With PBEsol, we obtain for NaW$_{2}$O$_{6}$ in #139 a net moment of 0.00 μB/atom.

Calculations on K$_{3}$Sb$_{7}$ in #160 with r2SCAN+rVV10 yield a net moment of 0.00 μB/atom.

Calculations on Ba$_{2}$H$_{3}$Cl in #164 with rev-vdW-DF2 yield a net moment of 0.00 μB/atom.

With r2SCAN+rVV10, we obtain for Li$_{4}$NH in #88 a net moment of 0.00 μB/atom.

With r2SCAN, we obtain for Mg$_{2}$Ru$_{2}$Ge in #139 (remark: the magnetic order is undecided) a net moment of 0.13 μB/atom.

Calculations on Sm2O2(CN2) in P-3m1 with r2SCAN (remark: 4f moments left out) yield a net moment of 0.00 μB/atom.

With PBEsol, we obtain for Ti4Pt3 in P4/mmm a net moment of 0.00 μB/atom.

Calculations on SnCl$_{3}$ in #149 with r2SCAN yield a net moment of 0.00 μB/atom.

Calculations on LiPd$_{3}$In in #221 with r2SCAN yield a net moment of 0.00 μB/atom.

With r2SCAN, we obtain for La$_{2}$CBr in #194 a net moment of 0.00 μB/atom.

Calculations on CaTiN$_{2}$ in #59 with r2SCAN yield a net moment of 0.00 μB/atom.

Calculations on Fr$_{3}$BP$_{2}$ in #14 with r2SCAN+rVV10 yield a net moment of 0.00 μB/atom.

With r2SCAN, we obtain for Ti3B2C2 in R-3m a net moment of 0.00 μB/atom.

Calculations on HIO in #62 with r2SCAN+rVV10 yield a net moment of 0.00 μB/atom.

Calculations on Li$_{2}$CdSe$_{2}$ in #160 with r2SCAN yield a net moment of 0.00 μB/atom.

With PBEsol, we obtain for ZrNiSiH in #187 a net moment of 0.00 μB/atom.

With r2SCAN, we obtain for SrAg$_{2}$ in #227 a net moment of 0.00 μB/atom.

With PBE, we obtain for TaB2Se4 in P3m1 a net moment of 0.00 μB/atom.

Calculations on Cs$_{2}$CaSnCl$_{6}$ in #225 with r2SCAN+rVV10 yield a net moment of 0.00 μB/atom.

Calculations on Cs$_{2}$AgAlF$_{6}$ in #166 with r2SCAN+rVV10 yield a net moment of 0.00 μB/atom.

With r2SCAN+rVV10, we obtain for Ba2BN2Cl in R-3m a net moment of 0.00 μB/atom.

With r2SCAN+rVV10, we obtain for InCr3S6 in C2/m a net moment of 0.00 μB/atom.

With r2SCAN, we obtain for BaNi2Si2 in Cmcm a net moment of 0.00 μB/atom.

With r2SCAN, we obtain for Na$_{2}$Sb in #189 a net moment of 0.00 μB/atom.

With r2SCAN+rVV10, we obtain for Hf$_{3}$Te$_{2}$ in #139 a net moment of 0.00 μB/atom.

With r2SCAN+rVV10, we obtain for Na$_{2}$BrCl$_{5}$ in #12 a net moment of 0.00 μB/atom.

With r2SCAN, we obtain for Rb$_{2}$Li$_{6}$Pd in #225 a net moment of 0.04 μB/atom.

Calculations on AlSnO(BO$_{3}$) in #62 with r2SCAN yield a net moment of 0.00 μB/atom.

With r2SCAN, we obtain for MgPdP in #189 a net moment of 0.00 μB/atom.

Calculations on Rb$_{2}$NaAs in #194 with r2SCAN+rVV10 yield a net moment of 0.00 μB/atom.

With r2SCAN, we obtain for YAuAl$_{3}$ in #107 a net moment of 0.00 μB/atom.

With r2SCAN+rVV10, we obtain for ZnInAlS4 in I-4 a net moment of 0.00 μB/atom.